When Mn2CoRu3Sn2 (Fmmm, orthorhombic) is calculated with r2SCAN, the enthalpy of formation is -0.12 eV per atom.
We ran PET-OMat-S (machine-learned potential) on Ga4TeS3Se2 (Cm) and found that its enthalpy of formation is -0.58 eV per atom.
We ran r2SCAN on HfTaMo4 (Cmmm) and found that its enthalpy of formation is -0.14 eV per atom.
When LiCa2NS (P4/mmm, tetragonal) is calculated with PET-OMat-S (machine-learned potential), the enthalpy of formation is -1.25 eV per atom.
When TeSe3O (P1, triclinic) is calculated with r2SCAN, the enthalpy of formation is -0.22 eV per atom.
When Ga5Al3N7As (P3m1, trigonal) is calculated with r2SCAN, the enthalpy of formation is -0.75 eV per atom.
We ran r²SCAN+rVV10 on Pb2AlNbO6 (Fm-3m, cubic) and found that its enthalpy of formation is -2.42 eV per atom.
We ran HSE06 on Cu3VS3Te (R3m, rhombohedral) and found that its enthalpy of formation is -0.64 eV per atom.
When Zn3Ga (R-3m) is calculated with LDA (remark: doubtful: it includes the strain energy of another functional's geometry), the enthalpy of formation is 0.05 eV per atom.
When VWP2 (P-3m1, trigonal) is calculated with RPA@r²SCAN, the enthalpy of formation is -0.64 eV per atom.
When Sc2Pd2Zn (Immm, orthorhombic) is calculated with MS-PBEl (remark: doubtful: it includes the strain energy of another functional's geometry), the enthalpy of formation is -0.79 eV per atom.
When CrRh2 (Cmcm, orthorhombic) is calculated with r²SCAN+rVV10, the enthalpy of formation is -0.01 eV per atom.
When LiCo2IO6 (R3, rhombohedral) is calculated with r²SCAN+rVV10, the enthalpy of formation is -1.10 eV per atom.
We ran HSE06 on Zn2GeSiSb3As (P1, triclinic) and found that its enthalpy of formation is -0.09 eV per atom.
When V2RhC (R3m) is calculated with PET-OMAD-S (machine-learned potential), the enthalpy of formation is -0.54 eV per atom.
When MoNb2N3 (P63/mmc, hexagonal) is calculated with MACE-MPA-0 (machine-learned potential), the enthalpy of formation is -0.76 eV per atom.